Simulation summary

crystal	case	functional	Z*(Gd), mean [e]	Z*(Hf), mean [e]	Z*(Zr), mean [e]	Z*(Ge), mean [e]	Z*(O), mean [e]
m-Hf0.5Zr0.5O2 (space group P21/c) with substitutional Gd at 6.25% and Ge at 3.12% of cation sites plus charge-compensating vacancies at 1.56% of O sites	0 GPa, Zr15Hf14Gd2GeO63 quasirandom supercell, single configuration	r²SCAN+rVV10	3.98	5.14	5.23	4.00	-2.58